| crystal | system | functional | remark | result |
|---|---|---|---|---|
| low quartz (silica) | Cu in an interstitial position neighboring C substituting for Si, charge +1, C2 symmetry, local vibrational mode: the 4th highest of 4, in a phonon gap | DFT (r2SCAN) | its lab check passed, but had no case like this; the structure may be metastable in r2SCAN | ω_harm 921 cm^-1; harmonic vibrational wavenumber after ¹²C → ¹³C isotopic substitution of the defect's C 904 cm^-1 |
| O vacancy in amorphous Ga–Zn–O with a cation ratio Ga:Zn of 1:1 | 162-atom cell, configuration 7 | hybrid DFT (HSE06) | a learned potential made the glass; not checked against measurements | long-range diffusion barrier relative to the most stable site, q = +2 1.82 eV |